Calculated properties

r2SCAN gives N_O point defect close to the interface of amorphous HfO₂ on amorphous In₃GaZn₂O₈ (a-In₃GaZn₂O₈ side, 2.6 Å from interface 1, local coordination 3 In + 1 Zn) (remark: one site in one model; shallow levels aren't counted; includes a wider rearrangement of the stack; a more oxidized form may be more stable; its depth differs with its charge) a q(EF = E_VBM), a-In₃GaZn₂O₈ of 5 e and a stable charge q with the Fermi energy at the amorphous In₃GaZn₂O₈ conduction-band edge of -1 e.